DFT results

PBE predicts that scandium aluminum germanide (ScAlGe) [Cmcm] has a formation energy of -0.59 eV/atom.
r2SCAN predicts that potassium aluminum titanium oxide (KAlTiO₄) [P6₃] has a formation energy of -3.05 eV/atom.
r2SCAN gives cobalt thorium iodide (CoThI₆) [R3] (bands: r2scan) a width W of the frontier d bands of 1.48 eV, a strongest hopping in the frontier d bands of 0.044 eV and a spread of the frontier d orbitals' levels of 1.32 eV.
r2SCAN predicts that PrMgNi4H4 [Pmn21] (remark: 4f moments left out) has a magnetic moment of 0.00 μB/atom.
r2SCAN+U predicts that sodium manganese fluoride (Na₂MnF₅) [P4/mcc] has a density of 2.63 g/cm³.
r2SCAN+rVV10 gives cesium niobium bromide (CsNbBr₃) [P6₃/mmc] a largest atomic moment of 1.66 μB, a magnetisation of 0.00 T and a lead of parallel spins over the best other order of -184 meV per magnetic atom.
PBE predicts that intermetallic Mg₂Ag [P6̄2m] has a volume of 20.0 Å³/atom.
r2SCAN+U gives RbCr₃TeO₈ [C2/m] a density of 3.88 g/cm³ and an energy above competing phases of 49 meV/atom.
r2SCAN0 predicts that CsKCa2F6 [Cmmm] has a calculated band gap of 10.11 eV.
r2SCAN+rVV10 predicts that cesium cobalt niobium oxide (CsCo₂NbO₆) [C2/m] has a shear modulus of 28 GPa and a Young's modulus of 74 GPa.
r2SCAN+rVV10 gives thallium(I) selenide (Tl₂Se) [I422] a volume of 30.2 Å³/atom.
PBE gives rubidium sesquioxide (Rb₂O₃) [I4̄3d] a largest atomic moment of 0.21 μB, a magnetisation of 0.11 T, a size of the spin polarisation at Fermi level of 100 % and a lead of parallel spins over the best other order of 5 meV per magnetic atom.